Simulation summary

| formula | case | theory | remark | Fermi-referenced Ir 4f7/2 XPS binding energy calibrated to a single measured peak [eV] | Ir 4f7/2 BE shift from the substrate signal [eV] | initial-state component of the Ir 4f7/2 binding energy shift with respect to the substrate line [eV] | relaxation contribution to the Ir 4f7/2 chemical shift with respect to the substrate peak [eV] |
|---|---|---|---|---|---|---|---|
| (2×2)-O_fcc/Ir(111) at θ_O = 0.25 | surface Ir atom (bonded to 9 Ir, and to P of the adsorbate; 1.2 Å below the adsorbate-free surface's top heavy atom) beside reacted PH3 (split into HP (on Ir and O), OH (with O from the slab, with no bond to the surface) and H (on Ir)), coverage 0.98 per nm² | r2SCAN ΔSCF on r2SCAN+rVV10 geometries | its lab check passed, but had no case like this; other products may be lower | 60.54 | -0.27 | -0.47 | 0.20 |